At the level of a mean-field microkinetic model on rev-vdW-DF2 (worse than guessing on published processes), thermal ALD of copper on Cu(111) with [CuCl]3 as the precursor, followed by O2 and then H2 (doses: 10 Pa for 2 s then 100 Pa for 10 s then 100 Pa for 10 s, with 5 s purges) (remark: this model missed its lab check; growth may be false or begin too cold, as the functionals may put it too far downhill; saturation is unsure, as dense layers rebuild the surface; self-limited growth) shows a net Cu growth per cycle (200 °C) of 1.8 atoms/nm², a net Cu growth per cycle (300 °C) of 7.2 atoms/nm² and a net Cu growth per cycle (400 °C) of 2.9 atoms/nm².